DFT results

| compound | case | functional | remark | result |
|---|---|---|---|---|
| HfO$_2$ (polar orthorhombic Pca2₁) doped with Mg on 6.25% of the cation sublattice and charge-balanced by vacancies on 3.12% of O sites | (001) film at 0% biaxial strain, one quasi-random Hf30Mg2O62 cell | r2SCAN | not checked against measurements | average clamped static dielectric constant 21.2; ε$_{zz}$^S (static, z along the film normal) 22.7; ⟨ε$_∞$⟩ 4.57; static k value along the long a-axis at fixed strain 18.7; clamped static relative permittivity along b 22.2; static dielectric constant parallel to the polarization axis c at constant strain 22.7 |
| vacancy-compensated Ba-doped Hf$_{0.5}$Zr$_{0.5}$O$_2$ (monoclinic, P21/c) with 6.25% Ba on cation sites and 3.12% vacancies on O sites | stress-free, one quasi-random Hf15Zr15Ba2O62 cell | LDA | - | average clamped static dielectric constant 18.8; smallest eigenvalue of the static ε$_r$ tensor at zero strain change 15.6; intermediate principal static dielectric constant at constant strain 20.2; ε$_{max}$^S (static, largest principal value) 20.6 |
| vacancy-compensated Yb-doped ZrO$_2$ (monoclinic, P21/c) with 6.25% Yb on cation sites and 1.56% vacancies on O sites | stress-free, one quasi-random Zr30Yb2O63 cell | r2SCAN+rVV10 | - | average clamped static dielectric constant 19.4; smallest eigenvalue of the static ε$_r$ tensor at zero strain change 16.0; intermediate principal static dielectric constant at constant strain 20.3; ε$_{max}$^S (static, largest principal value) 21.7 |
| Hf$_{0.25}$Zr$_{0.75}$O$_2$, tetragonal, S.G. P42/nmc, 6.25% of cation sites occupied by Ge | stress-free, one quasi-random Zr23Hf7Ge2O64 cell | r2SCAN | the same calculation in r2SCAN+rVV10 missed its lab check; the cell is held, and may deform if free | average clamped static dielectric constant 55.4; smallest eigenvalue of the static ε$_r$ tensor at zero strain change 18.7; intermediate principal static dielectric constant at constant strain 64.3; ε$_{max}$^S (static, largest principal value) 83.2 |
| t-phase HfO$_2$ (P42/nmc) with 6.25% Al (cation-site basis) and 1.56% compensating O vacancies (O-site basis) | clamped to the polar phase's (001) plane at -2% biaxial strain, in its own lowest orientation, one quasi-random Hf30Al2O63 cell | LDA | the same calculation in r2SCAN+rVV10 missed its lab check; the tetragonal cell is distorted, and is tetragonal only on average | average clamped static dielectric constant 26.8; static dielectric constant ε$_{33}$ along the film normal (fixed strain, 4-fold axis along the normal) 21.3; smallest eigenvalue of the static ε$_r$ tensor at zero strain change 20.2; intermediate principal static dielectric constant at constant strain 29.6; ε$_{max}$^S (static, largest principal value) 30.6 |
| perovskite (BaTiO$_3$)_8 cell with Y occupying 2 of the Ba positions and 1 more left vacant | lowest arrangement found, stress-free, space group P4mm, pseudocubic axes a ≤ b ≤ c, single domain at 0 K and fixed strain | PBEsol | the same calculation in r2SCAN+rVV10 missed its lab check; functionals give different forms of the perovskite cell; the cell is polar, so this may be a frozen ferroelectric's response | average static dielectric constant 40.7; ε$_a$(0) 52.6; static dielectric constant along b 52.6; ε$_c$(0) 16.8 |
| HfO$_2$ (polar orthorhombic Pca2₁) doped with Gd on 6.25% of the cation sublattice and charge-balanced by vacancies on 1.56% of O sites | (111) film at -3% biaxial strain, one quasi-random Hf30Gd2O63 cell | r2SCAN | not checked against measurements | average clamped static dielectric constant 21.2; ε$_{zz}$^S (static, z along the film normal) 23.0; ⟨ε$_∞$⟩ 4.68; static k value along the long a-axis at fixed strain 18.5; clamped static relative permittivity along b 21.9; static dielectric constant parallel to the polarization axis c at constant strain 23.0 |
| charge-compensated Al/Ce co-doped polar orthorhombic HfO$_2$ (Pca2_1) with Al on 6.25% and Ce on 3.12% of cation sites and vacancies on 1.56% of O sites | stress-free, one quasi-random Hf29Al2CeO63 cell | HSE06 | - | average clamped static dielectric constant 22.4; static k value along the long a-axis at fixed strain 19.0; clamped static relative permittivity along b 24.0; static dielectric constant parallel to the polarization axis c at constant strain 24.3 |
| vacancy-compensated Gd-doped ZrO$_2$ (monoclinic, P21/c) with 6.25% Gd on cation sites and 1.56% vacancies on O sites | clamped to the polar phase's (111) plane at +3% biaxial strain, in its own lowest orientation, one quasi-random Zr30Gd2O63 cell | r2SCAN | not checked against measurements | average clamped static dielectric constant 21.5; static relative permittivity perpendicular to the film plane, strain held fixed, long axis inclined about 55° and twofold axis about 55° to the normal, the normal within the obtuse monoclinic angle 21.5; ⟨ε$_∞$⟩ 4.89; smallest eigenvalue of the static ε$_r$ tensor at zero strain change 17.9; intermediate principal static dielectric constant at constant strain 22.5; ε$_{max}$^S (static, largest principal value) 24.2 |
| charge-compensated Al/Ce co-doped polar orthorhombic Hf$_{0.5}$Zr$_{0.5}$O$_2$ (Pca2_1) with Al on 12.5% and Ce on 6.25% of cation sites and vacancies on 3.12% of O sites | stress-free, one quasi-random Hf13Zr13Al4Ce2O62 cell | LDA | - | average clamped static dielectric constant 27.0; static k value along the long a-axis at fixed strain 21.7; clamped static relative permittivity along b 25.2; static dielectric constant parallel to the polarization axis c at constant strain 34.1 |
| monoclinic (P21/c) Hf0.5Zr0.5O2 with Ga on 6.25% of the cation sites and compensating vacancies on 1.56% of the O sites | clamped to the polar phase's (111) plane at +3% biaxial strain, in its own lowest orientation, one quasi-random Hf15Zr15Ga2O63 cell | LDA | not checked against measurements | average clamped static dielectric constant 21.1; static relative permittivity perpendicular to the film plane, strain held fixed, long axis inclined about 55° and twofold axis about 55° to the normal, the normal within the obtuse monoclinic angle 20.9; ⟨ε$_∞$⟩ 5.22; smallest eigenvalue of the static ε$_r$ tensor at zero strain change 18.7; intermediate principal static dielectric constant at constant strain 20.4; ε$_{max}$^S (static, largest principal value) 24.2 |
| polar orthorhombic (Pca21) ZrO$_2$ with In on 6.25% of the cation sites and Nb on 6.25% of the cation sites | stress-free, one quasi-random Zr28In2Nb2O64 cell | r2SCAN+rVV10 | - | average clamped static dielectric constant 25.6; static k value along the long a-axis at fixed strain 21.8; clamped static relative permittivity along b 27.5; static dielectric constant parallel to the polarization axis c at constant strain 27.5 |
| 8-formula-unit BaTiO$_3$ perovskite supercell with 1 Ca substituted for Ba | stress-free, space group Cm, pseudocubic axes a ≤ b ≤ c, single domain at 0 K and fixed strain | LDA | the same calculation in r2SCAN+rVV10 missed its lab check; functionals disagree over twofold along one direction; functionals give different space groups; the cell is polar, so this may be a frozen ferroelectric's response | average static dielectric constant 260; ε$_a$(0) 365; static dielectric constant along b 365; ε$_c$(0) 49.5 |
| HfO$_2$ (polar orthorhombic Pca2₁) doped with Ca on 6.25% of the cation sublattice and charge-balanced by vacancies on 3.12% of O sites | (001) film at +2% biaxial strain, one quasi-random Hf30Ca2O62 cell | LDA | not checked against measurements | average clamped static dielectric constant 22.7; ε$_{zz}$^S (static, z along the film normal) 23.1; ⟨ε$_∞$⟩ 5.01; static k value along the long a-axis at fixed strain 20.4; clamped static relative permittivity along b 24.7; static dielectric constant parallel to the polarization axis c at constant strain 23.1 |
| anatase TiO2 with 2 Bi for Ti and 1 O vacancy in 12 formula units | lowest arrangement found, stress-free, space group P1, the ideal anatase cell's axes a ≤ b, single domain at 0 K and fixed strain | PBEsol | the same calculation in r2SCAN+rVV10 missed its lab check; the anatase cell is partly reconstructed | average static dielectric constant 28.3; ε$_a$(0) 29.6; static dielectric constant along b 29.7; ε$_c$(0) 25.5 |
| Te-substituted Pca2₁ HfO$_2$, 6.25% of cation sites | stress-free, one quasi-random Hf30Te2O64 cell | r2SCAN+rVV10 | - | average clamped static dielectric constant 22.2; static k value along the long a-axis at fixed strain 20.7; clamped static relative permittivity along b 24.0; static dielectric constant parallel to the polarization axis c at constant strain 22.0 |
| t-phase ZrO$_2$ (P42/nmc) with 3.12% Zn (cation-site basis) and 1.56% compensating O vacancies (O-site basis) | clamped to the polar phase's (111) plane at 0% biaxial strain, in its own lowest orientation, one quasi-random Zr31ZnO63 cell | PBEsol | the same calculation in r2SCAN+rVV10 missed its lab check | average clamped static dielectric constant 50.0; out-of-plane static dielectric constant (constant strain, fourfold axis ~55° from the surface normal) 48.6; smallest eigenvalue of the static ε$_r$ tensor at zero strain change 20.3; intermediate principal static dielectric constant at constant strain 64.7; ε$_{max}$^S (static, largest principal value) 65.1 |
| m-phase HfO$_2$ with P21/c symmetry | clamped to the polar phase's (101) plane at +3% biaxial strain, in its own lowest orientation | PBEsol | not checked against measurements | average clamped static dielectric constant 18.3; static permittivity normal to the film (at fixed strain, with its long axis at about 45° to the film's normal, its twofold axis in the film's plane and the normal within its obtuse angle) 19.8; ⟨ε$_∞$⟩ 5.08; smallest eigenvalue of the static ε$_r$ tensor at zero strain change 15.1; intermediate principal static dielectric constant at constant strain 18.8; ε$_{max}$^S (static, largest principal value) 21.0 |
| P42/nmc Hf$_{0.5}$Zr$_{0.5}$O$_2$ containing 12.5 cation% La, 6.25 cation% Ge and compensating vacancies on 3.12% of O sites | stress-free, one quasi-random Hf13Zr13La4Ge2O62 cell | HSE06 | the same calculation in r2SCAN+rVV10 missed its lab check; the tetragonal cell is distorted, and is tetragonal only on average; linear only in small fields | average clamped static dielectric constant 24.9; smallest eigenvalue of the static ε$_r$ tensor at zero strain change 21.3; intermediate principal static dielectric constant at constant strain 24.7; ε$_{max}$^S (static, largest principal value) 28.6 |
| germanium-doped tetragonal ZrO$_2$ (P42/nmc) at 6.25% cation substitution, dopants stacked in consecutive adjacent cation planes normal to the polar structure's b axis | stress-free, Zr30Ge2O64 cell | r2SCAN+rVV10 | this method missed its lab check | average clamped static dielectric constant 35.7; smallest eigenvalue of the static ε$_r$ tensor at zero strain change 20.3; intermediate principal static dielectric constant at constant strain 41.5; ε$_{max}$^S (static, largest principal value) 45.4 |
| polar orthorhombic (Pca21) Hf0.5Zr0.5O2 with Al on 6.25% of the cation sites, compensating vacancies on 1.56% of the O sites and uncompensated vacancies on 3.12% of the O sites | stress-free, one quasi-random Hf15Zr15Al2O61 cell | r2SCAN | not checked against measurements | average clamped static dielectric constant 25.8; ⟨ε$_∞$⟩ 5.14; static k value along the long a-axis at fixed strain 21.7; clamped static relative permittivity along b 27.3; static dielectric constant parallel to the polarization axis c at constant strain 28.3 |
| HfO$_2$ (polar orthorhombic Pca2₁) doped with Ba on 3.12% of the cation sublattice and charge-balanced by vacancies on 1.56% of O sites | (111) film at -2% biaxial strain, one quasi-random Hf31BaO63 cell | r2SCAN+rVV10 | not checked against measurements | average clamped static dielectric constant 20.3; ε$_{zz}$^S (static, z along the film normal) 21.8; ⟨ε$_∞$⟩ 4.73; static k value along the long a-axis at fixed strain 18.2; clamped static relative permittivity along b 20.8; static dielectric constant parallel to the polarization axis c at constant strain 21.9 |
| anatase TiO$_2$ supercell of 16 formula units containing 3 substitutional Ga (Ti site) and 1 interstitial Ga | lowest arrangement found, stress-free, space group P1, the ideal anatase cell's axes a ≤ b, single domain at 0 K and fixed strain | PBEsol | the same calculation in r2SCAN+rVV10 missed its lab check; the cell is polar, so this may be a frozen ferroelectric's response | average static dielectric constant 46.6; ε$_a$(0) 52.3; static dielectric constant along b 60.1; ε$_c$(0) 27.3 |
| vacancy-compensated Y-doped Hf$_{0.5}$Zr$_{0.5}$O$_2$ (monoclinic, P21/c) with 12.5% Y on cation sites and 3.12% vacancies on O sites | clamped to the polar phase's (001) plane at +2% biaxial strain, in its own lowest orientation, one quasi-random Hf14Zr14Y4O62 cell | r2SCAN | not checked against measurements | average clamped static dielectric constant 18.6; clamped out-of-plane static permittivity, with the long and twofold axes both in the film plane 20.6; ⟨ε$_∞$⟩ 4.54; smallest eigenvalue of the static ε$_r$ tensor at zero strain change 16.2; intermediate principal static dielectric constant at constant strain 18.8; ε$_{max}$^S (static, largest principal value) 20.7 |
| rutile TiO2 with 4 In for Ti and 4 Sb for Ti in 8 formula units | lowest arrangement found, stress-free, space group P-421m, the ideal rutile cell's axes a ≤ b, single domain at 0 K and fixed strain | r2SCAN+rVV10 with PBEsol's Born charges and ε∞ | this method missed its lab check; undoped rutile TiO2 comes out much too soft | average static dielectric constant 12.5; ε$_a$(0) 13.7; static dielectric constant along b 13.7; ε$_c$(0) 10.0 |
| anatase TiO$_2$ co-doped with 1 Ba substituting for Ti and 2 interstitial H per 16 formula units | lowest arrangement found, stress-free, space group C2, the ideal anatase cell's axes a ≤ b, single domain at 0 K and fixed strain | LDA | the same calculation in r2SCAN+rVV10 missed its lab check | average static dielectric constant 34.3; ε$_a$(0) 38.0; static dielectric constant along b 38.0; ε$_c$(0) 27.0 |
| Al-doped m-HfO$_2$ (P21/c, 12.5% cation substitution, 3.12% of O sites vacant for charge compensation, dopants filling successive cation planes normal to the polar-phase c axis) | stress-free, Hf28Al4O62 cell | r2SCAN | - | average clamped static dielectric constant 17.4; smallest eigenvalue of the static ε$_r$ tensor at zero strain change 14.8; intermediate principal static dielectric constant at constant strain 17.4; ε$_{max}$^S (static, largest principal value) 20.0 |
| charge-compensated Y/Gd co-doped polar orthorhombic HfO$_2$ (Pca2_1) with Y on 6.25% and Gd on 6.25% of cation sites and vacancies on 3.12% of O sites | stress-free, one quasi-random Hf28Y2Gd2O62 cell | r2SCAN+rVV10 | - | average clamped static dielectric constant 21.7; static k value along the long a-axis at fixed strain 19.1; clamped static relative permittivity along b 22.0; static dielectric constant parallel to the polarization axis c at constant strain 23.9 |
| polar orthorhombic (Pca21) ZrO2 with La on 12.5% of the cation sites, Ce on 6.25% of the cation sites and compensating vacancies on 3.12% of the O sites | stress-free, one quasi-random Zr26La4Ce2O62 cell | PBEsol | the polar phase is strongly distorted | average clamped static dielectric constant 31.6; static k value along the long a-axis at fixed strain 26.8; clamped static relative permittivity along b 31.4; static dielectric constant parallel to the polarization axis c at constant strain 36.6 |
| Hf$_{0.5}$Zr$_{0.5}$O$_2$ (polar orthorhombic Pca2₁) doped with Gd on 6.25% of the cation sublattice and charge-balanced by vacancies on 1.56% of O sites | (111) film at +2% biaxial strain, one quasi-random Hf15Zr15Gd2O63 cell | r2SCAN | not checked against measurements | average clamped static dielectric constant 27.7; ε$_{zz}$^S (static, z along the film normal) 26.0; ⟨ε$_∞$⟩ 4.80; static k value along the long a-axis at fixed strain 21.8; clamped static relative permittivity along b 29.0; static dielectric constant parallel to the polarization axis c at constant strain 32.2 |
| tetragonal (P42/nmc) Hf0.5Zr0.5O2 with C on 3.12% of the cation sites | stress-free, one quasi-random Zr16Hf15CO64 cell | PBEsol | the same calculation in r2SCAN+rVV10 missed its lab check; the tetragonal cell is distorted, and is tetragonal only on average | average clamped static dielectric constant 36.0; smallest eigenvalue of the static ε$_r$ tensor at zero strain change 21.7; intermediate principal static dielectric constant at constant strain 38.7; ε$_{max}$^S (static, largest principal value) 47.5 |
| (101)-oriented TiO$_2$/HfO$_2$ superlattice in the rutile structure | 1 and 1 cation planes in turn, stress-free, space group Pc, the ideal rutile cell's axes, single domain at 0 K and fixed strain | r2SCAN+rVV10 with PBEsol's Born charges and ε∞ | this method missed its lab check; the cell is polar, so this may be a frozen ferroelectric's response; undoped rutile TiO2 comes out much too soft | average static dielectric constant 44.8; out-of-plane ε$_s$ 47.4; ε$_a$(0) 38.9; static dielectric constant along b 48.0; ε$_c$(0) 47.5 |